Computed values

rev-vdW-DF2 run on reaction CH₃CCH* + O* → CH₂CCH* + OH* on the Mo(110) surface (remark: not checked against measurements) finished: reaction energy for separately adsorbed reactants and products = 1.23 eV
PBE0-D3(BJ) on r²SCAN+rVV10 geometries run on Si₃₆N₂₂C₂₈H₅₄ model of a-SiCN:H at 39 at% H, reaction Si-C + HBr → Si-Br + H-C of one molecule with one Si-C bond, local environment of one typical 1.91 Å bond: 1 N and 3 C around the attacked Si, 4 Si around the leaving C, whose remaining bonds make 99°, 102° and 108° with that bond (remark: the glass is a bond-switching model) finished: theoretical Γ-point band gap of the cell before the molecule is introduced = 5.46 eV
spin-polarized r²SCAN+rVV10 on geometries relaxed without spin run on a shorted capacitor of tetragonal (P4mm) BaTiO3 (001) between RuO2-ended SrRuO3(001) electrodes, 13 cation planes thick, ending in BaO, cubic perovskite SrRuO3 strained to fit the film, abrupt single-domain model (remark: the same calculation in HSE06 missed its lab check; sensitive to spin) finished: n-type Schottky barrier with polarisation pointing away from the interface = 0.87 eV, n-type SBH (polarization into the interface) = 0.36 eV, hole injection barrier at the electrode from which the polarization points away = 1.32 eV, hole barrier height for polarization directed toward the interface = 1.84 eV
ωB97X-D3(BJ) run on gaseous HCOOH⁺, doublet, cation of: formic acid finished: Hirshfeld group charge of OH = 0.28 e, Hirshfeld group charge of CH = 0.56 e, Hirshfeld charge on the O atom not bonded to H = 0.16 e, OH group Hirshfeld spin population = 0.05, CH group Hirshfeld spin population = 0.10, Hirshfeld-integrated spin density on the O atom without attached H = 0.85
RPBE ΔSCF on r²SCAN+rVV10 geometries run on pristine NiAl(110), F atom (in C4F4; bonded to C; F-C 1.31 Å; one of 2 alike) of reacted hexafluorobutadiene (split into 2 × F (on Al) and C4F4 (on Al and Ni)), coverage 1.08 × 10¹⁴ cm⁻² (remark: not checked against measurements; other products may be lower) finished: F 1s BE shift (adsorbate-free surface's work function added, ref. C-bound F in C₄F₆ gas, 1.31 Å from its non-H neighbor) = -2.57 eV
r²SCAN-D4//ωB97X-D3(BJ) run on gaseous AlH2(CF3), name: dihydrido(trifluoromethyl)aluminium (remark: this method's mean absolute error is over its lab check's limit) finished: ionization energy without geometry relaxation = 10.89 eV
rev-vdW-DF2//r²SCAN+rVV10 run on amorphous Ta₂O₅ surface bearing 4.7 OH groups per nm², reaction O-[C5H13O2Si]* + Hf(NMe2)4 → O-Hf(NMe2)3* + [C5H13O2Si]NMe2 (Hf(NMe2)4 = tetrakis(dimethylamido)hafnium) at a full inhibitor layer of trimethoxy(propyl)silane (bound by Si(nPr)(OMe)3 + H* → SiC5H13O2* + CH4O; 1.6 per nm²), less one molecule per cell,, cell footprint 1.27 nm² (remark: not checked against measurements; from a constrained structure, not a true saddle; one patch of a glass that a learned potential made; other bonds change too; the slab has a lower form) finished: energy of the transition state with respect to the separated reactants = 0.72 eV
ωB97M-V//ωB97X-D3(BJ) run on the gas-phase dissociation Ir(acac)(CO)2⁻ → Ir(CO)2⁻ + acac, acac: acetylacetonato (remark: not checked against measurements) finished: energy of dissociation at 0 K = 3.18 eV
DFT-r2SCAN run on wurtzite GaN with Mg on 33.3% of the cation sites and Nb on 16.7% of the cation sites, stress-free, one quasi-random Ga24Mg16Nb8N48 cell (remark: not checked against measurements) finished: c-axis longitudinal speed of sound under open-circuit conditions = 6.79 km/s
binary-encounter-Bethe (BEB) theory on Hartree-Fock orbitals with an ωB97M-V threshold run on gaseous RuOF2, name: difluorooxoruthenium (remark: not checked against measurements; Hartree-Fock's electronic state may differ from DFT's) finished: total electron impact ionisation cross-section at 100 eV = 7.06 Å², total electron impact ionisation cross-section at 200 eV = 6.48 Å², total electron impact ionisation cross-section at 500 eV = 4.29 Å², total electron impact ionisation cross-section at 1000 eV = 2.73 Å²
r²SCAN+rVV10 with PBEsol's Born charges and ε∞ run on coherent rutile TiO₂/GeO₂ multilayer with periodic (110) stacking, 1 and 1 cation planes in turn, stress-free, space group Pmmm, the ideal rutile cell's axes a ≤ b, single domain at 0 K and fixed strain (remark: this method missed its lab check; functionals disagree on whether it's polar; undoped rutile TiO2 comes out much too soft) finished: relative permittivity perpendicular to the layers, evaluated between ±1 MV/cm = 27.4, induced dipole moment per unit volume perpendicular to the layers at 1 MV/cm = 2.34 μC cm⁻², energy storage density (ESD) for a cross-plane field of 1 MV/cm = 1.17 J/cm³
DFT-r2SCAN run on IrAl in Pm3̄m, cubic, N bound to the Al vacancy, N with 3 Al and 2 Ir neighbors (remark: the real crystal is probably full of vacancies, unlike this ideal one; rough, from a coarse k-mesh) finished: relaxation volume = 4.5 Å³
ωB97M-V//r²SCAN+rVV10 run on TiCl₄ on H-terminated Si₀.₅Ge₀.₅(100)-(2×1), with one H per dimer atom, non-dissociative adsorption, θ = 0.82 nm⁻² (remark: not checked against measurements; one random arrangement of the alloy) finished: E_slab+ads − E_slab − E_ads,free = -0.50 eV
DFT-r2SCAN run on MgO (magnesium oxide) in Fm3̄m, cubic, tensile axis ∥ [110], all other σij = 0 (remark: past the first instability in r2SCAN) finished: Mg-O bond length (most elongated bond of this type) under a tensile strain of 32.5% = 2.499 Å
DFT-PBEsol run on polar orthorhombic (Pca21) Hf0.5Zr0.5O2 with Gd on 6.25% of the cation sites, Ti on 3.12% of the cation sites and compensating vacancies on 1.56% of the O sites, stress-free, one quasi-random Zr15Hf14Gd2TiO63 cell, lowest unconstrained path found for polarization reversal in 32 formula units (remark: not checked against measurements) finished: transition-state energy for polarization switching, relative to the initial polar state = 22.8 meV per formula unit
r²SCAN+rVV10//rev-vdW-DF2 run on MoO(NH₃)Cl₄* → MoO(NH₂)Cl₄* + H* on the Mo/N-terminated β-Mo₂N(001) surface (remark: the same calculation in rev-vdW-DF2 missed its lab check; a much lower path may exist) finished: Ea from the adsorbed reactant = 2.04 eV
transition-state theory on optB88-vdW//r²SCAN+rVV10 run on clean W(110), MoCl5 adsorbed on a full inhibitor layer of 1-hexyne (bound by BuCCH → C6H9* + ½ H2; 5.4 per nm²), surface cell area 1.48 nm², p = 10 Pa (remark: not checked against measurements; the adsorbed precursor is ionized, so this holds only at about one per cell; with estimated vibrations) finished: base-10 logarithm of the equilibrium fractional coverage of the intact adsorbate at 400 °C, without reactions = -4.8
DFT-r2SCAN run on non-crystalline In–Ga–Zn oxide with [In]:[Ga]:[Zn] = 1:1:4, In atom (bonded to 6 O; 3.77 Å from the defect) at interstitial H (charge -1; as H on metal; nearest metals Zn at 1.6 Å, Zn at 1.7 Å, Zn at 2.9 Å, Ga at 3.2 Å and In at 3.5 Å) (remark: such values missed their lab check, which had only other elements; a learned potential made the glass; usually not the lowest form at this charge; includes a lasting rearrangement of the glass; the sign means little, as η is near 1) finished: quadrupole coupling constant C_Q of ¹¹⁵In = 154 MHz, quadrupolar asymmetry parameter ηQ = 1
LAK on r²SCAN geometries run on am-InGaZnO₄, In atom (neighbours O at 2.05, 2.12, 2.14 and 2.22 Å; nearest metal Zn at 3.01 Å; 1.94 Å from the defect) with the most spin in its sphere at an O vacancy (charge +1; the missing O was bonded to 3 In; nearest metals In at 1.9 Å, In at 2.0 Å, In at 2.2 Å, Zn at 3.1 Å and In at 3.2 Å) (remark: not checked against measurements; a learned potential made the glass; it may ionize in a larger cell; the isotropic part lacks core polarization; this form is never the stable one in HSE06) finished: isotropic hyperfine parameter a for In-115 = 2950 MHz, principal value of A(¹¹⁵In) with the smallest magnitude = 2876 MHz, middle eigenvalue of the In-115 hyperfine matrix (ordered by magnitude) = 2882 MHz, principal hyperfine parameter Aii of ¹¹⁵In (largest in magnitude) = 3091 MHz
DFT-PBEsol run on NbOI₂ monolayer (NbOI₂ structure type), at -2% strain along the metal-oxygen chain axis with the other axis held, in a form with no polar shift, on the polar form's lattice (remark: not checked against measurements; it has no polar well) finished: E − E_polar = 0.0 meV per 8-atom cell
ωB97X-D3(BJ) run on first-order saddle point along the gas-phase silylation pathway from SiH₂Cl₂ + Si₂H₆ to SiH₃SiH₂Cl + SiH₃Cl, singlet pathway finished: length of the breaking Si–Cl bond = 2.36 Å, MBO(Si–Cl) for the breaking bond = 0.60, breaking Si-Si bond distance = 2.51 Å, Mayer bond order for the silicon–silicon bond being cleaved = 0.54, forming Si–Si bond length = 2.53 Å, Mayer bond order for the newly forming silicon–silicon bond = 0.52
r²SCAN-D4//ωB97X-D3(BJ) run on gas-phase dissociative ionization e⁻ + Mo(NtBu)2H → Mo(NtBu)H + NtBu⁺ (rearranged) + 2 e⁻ (remark: not checked against measurements; the double hybrid and the other functionals disagree) finished: 0 K thermochemical threshold energy = 10.67 eV
RPBE//r²SCAN+rVV10 run on bare Co(0001), reaction AcOH → OAc* + H* (by O-H scission; AcOH = acetic acid), 0.84 nm² cell (remark: not checked against measurements) finished: reaction energy from the separated reactants to the adsorbed products, with the surface annealed = -0.43 eV
ωB97M-V/SMD//B3LYP-D4 run on bond-breaking attack of water aided by ethylenediamine on the Si–Si bond of the Si model cluster Si(SiH₃)₂(OH)-SiH₃ in aqueous solution, 1 M etchant, 3 more waters treated explicitly, associative channel (remark: this method missed its lab check) finished: effective activation Gibbs energy at 25 °C (maximum rise above the lowest preceding minimum, reactants included) = 44.7 kJ/mol, log10(k_Eyring/s⁻¹) per bond at 25 °C with 1 mol/L etchant = 5.0, decimal logarithm of the second-order Eyring rate coefficient per bond in dm³ mol⁻¹ s⁻¹ at 25 °C and infinite dilution = 5.0